With DFT (r2SCAN), we obtain for Au5Zn2 (space group Ibam) an absorptive part of the interband relative permittivity at 3 eV of 6.9 and an absorptive part of the interband relative permittivity at 5 eV of 4.6.

Calculations on intermetallic YMg2ZnSn2 (space group Pmc21) with DFT (r2SCAN) yield a Re εr at 633 nm wavelength of 6.1 and an Im(ε) at 633 nm of 27.

With DFT (r2SCAN), we obtain for molybdenum gallium aluminum silicide (Mo12Ga2AlSi) (space group Pmmm) (remark: metallic, and in good metals electrons carry most of the heat) a bulk modulus divided by modulus of rigidity of 1.85, a compressional wave velocity of 6.74 km s⁻¹, a transverse sound velocity of 3.78 km s⁻¹, a vm of 4.21 km s⁻¹, a θ_Debye of 508 K and a theoretical minimum κL of 1.3 W m⁻¹ K⁻¹.

Calculations on strontium calcium lead chloride (SrCa2PbCl8) (space group P2/m) with hybrid DFT (HSE06) yield a computed direct gap Eg^dir of 5.53 eV, a computed electronic band gap Eg with SOC included of 4.52 eV and a computed Eg^dir (with SOC) of 4.59 eV.

With r2SCAN+rVV10, we obtain for YSbTe (space group P4/nmm) a bulk elastic modulus of 67 GPa.

With hybrid DFT (HSE06), we obtain for NiAsF (space group P2/m) a computed band gap of 0.00 eV.

With r2SCAN + SOC, we obtain for rubidium copper tantalum selenide (Rb2CuTaSe4) (space group Fddd) a r2SCAN band gap with spin-orbit coupling of 2.21 eV.

With DFT (r2SCAN), we obtain for Sc2MnAl3 (space group P63/mmc) a formation energy of -0.50 eV per atom.

Calculations on C8H12O6P2 (space group P21/c) with r2SCAN+rVV10 shifted to the HSE06 gap yield a refractive index in the long-wavelength limit of 1.68, a high-frequency dielectric constant of 2.83, a refractive index n (λ = 589 nm) of 1.71, a Δn (long-wavelength limit) of 0.152, an optical anisotropy Δn (589 nm) of 0.170 and an Abbe number of 33.

Calculations on intermetallic Mg3Rh2Cu (space group P4/mmm) with DFT (r2SCAN) yield a rhodium 4d density of states at the Fermi energy per eV per rhodium atom of 0.39 and a copper 3d density of states at the Fermi energy per eV per copper atom of 0.042.

Calculations on FeSiO3 orthopyroxene with hybrid DFT (HSE06) yield a computed band gap of 3.22 eV.

With DFT (r2SCAN), we obtain for yttrium scandium phosphide (YScP2) (space group P4/mmm) a mean Bader charge on yttrium atoms of 1.82 e, a mean Bader charge on scandium atoms of 1.74 e and a mean Bader charge on phosphorus atoms of -1.78 e.